Calculated properties

When an In atom (bonded to 6 O; to 5 O without the defect; 2.80 Å from the defect) at interstitial H (charge -1; as a hydroxyl; nearest metals Ga at 2.5 Å, In at 2.6 Å, In at 2.7 Å, Zn at 2.8 Å and In at 2.8 Å) in amorphous In-Ga-Zn oxide (In:Ga:Zn = 3:1:1) is calculated with LAK on r2SCAN geometries (remark: such values missed their lab check, which had only other elements; a learned potential made the glass; it may ionize in a larger cell; metals trap two of the electrons, and in HSE06 such forms are almost never as stable as charge +1; the sign means little, as η is near 1), the quadrupole coupling C_Q of ¹¹⁵In is -206 MHz.

We ran LAK on r2SCAN geometries on an In atom (bonded to 5 O at 2.06 to 2.24 Å) (the lower in coupling of 2 such) in amorphous In-Zn mixed oxide with a molar In-to-Zn ratio of 2:1 (quenched sample no. 8, free of defects) (remark: such values missed their lab check, which had only other elements; a learned potential made the glass) and found that its quadrupole coupling C_Q of ¹¹⁵In is -163 MHz.

When an In atom (bonded to 5 O; 3.92 Å from the defect) at interstitial H (charge -1; as H on metal; nearest metals In at 1.8 Å, In at 1.9 Å, In at 2.1 Å, Zn at 3.1 Å and In at 3.4 Å) in amorphous In-Zn mixed oxide with a molar In-to-Zn ratio of 5:1 is calculated with r2SCAN (remark: such values missed their lab check, which had only other elements; a learned potential made the glass; the structure isn't a minimum in HSE06; usually not the lowest form at this charge), the quadrupole coupling C_Q of ¹¹⁵In is -285 MHz and the field-gradient asymmetry η is 0.21.

When an In atom (bonded to 6 O at 2.09 to 2.42 Å) in amorphous In-Ga mixed oxide with a molar In-to-Ga ratio of 2:1 (quenched sample no. 8, free of defects) is calculated with r2SCAN with semicore states (remark: such values missed their lab check, which had only other elements; a learned potential made the glass), the quadrupole coupling C_Q of ¹¹⁵In is -262 MHz.

We ran LAK on r2SCAN geometries on an In atom (bonded to 4 O and 1 H; to 5 O without the defect; 1.93 Å from the defect) at an O vacancy holding one H (charge -1; as H on metal; the missing O was bonded to 3 In; nearest metals In at 1.7 Å, In at 1.7 Å, In at 2.2 Å, Zn at 3.1 Å and Zn at 3.3 Å) in low-density amorphous InGaZnO4 (4.75 g/cm³) (remark: such values missed their lab check, which had only other elements; a learned potential made the glass; it may ionize in a larger cell; metals trap two of the electrons, and in HSE06 such forms are almost never as stable as charge +1) and found that its quadrupole coupling C_Q of ¹¹⁵In is 208 MHz.

We ran r2SCAN on an In atom (bonded to 6 O; 2.86 Å from the defect) at interstitial H (charge -1; as H on metal; nearest metals In at 1.8 Å, Zn at 1.9 Å, Zn at 2.1 Å, In at 2.9 Å and In at 2.9 Å) in amorphous In-Zn oxide (In:Zn = 1:2) (remark: such values missed their lab check, which had only other elements; a learned potential made the glass; usually not the lowest form at this charge) and found that its quadrupole coupling C_Q of ¹¹⁵In is -140 MHz and its field-gradient asymmetry η is 0.54.

When an In atom (bonded to 5 O at 2.01 to 2.34 Å) in amorphous In-Ga oxide (In:Ga = 3:1) (defect-free, quenched sample 5) is calculated with LAK on r2SCAN geometries (remark: such values missed their lab check, which had only other elements; a learned potential made the glass), the quadrupole coupling C_Q of ¹¹⁵In is -338 MHz.

We ran r2SCAN on an In atom (bonded to 6 O; 3.87 Å from the defect) at an O vacancy with one H 6.8 Å away (charge +1; as H on metal; the missing O was bonded to 2 In, 1 Ga and 1 Zn; the metals nearest to the vacant site are Zn at 1.9 Å, In at 1.9 Å, Ga at 2.3 Å, In at 2.5 Å and In at 3.4 Å) in non-crystalline In–Ga–Zn oxide with [In]:[Ga]:[Zn] = 3:2:1 (remark: such values missed their lab check, which had only other elements; a learned potential made the glass; includes a lasting rearrangement of the glass) and found that its quadrupole coupling C_Q of ¹¹⁵In is -228 MHz and its field-gradient asymmetry η is 0.10.

When an In atom (bonded to 5 O; 2.43 Å from the defect) at interstitial H (charge -1; as a hydroxyl; nearest metals In at 2.4 Å, Ga at 2.5 Å, In at 2.5 Å, In at 2.6 Å and Zn at 2.7 Å) in non-crystalline In–Ga–Zn oxide with [In]:[Ga]:[Zn] = 4:1:1 is calculated with LAK on r2SCAN geometries (remark: such values missed their lab check, which had only other elements; a learned potential made the glass; it may ionize in a larger cell; metals trap two of the electrons, and in HSE06 such forms are almost never as stable as charge +1; includes a lasting rearrangement of the glass), the quadrupole coupling C_Q of ¹¹⁵In is -174 MHz.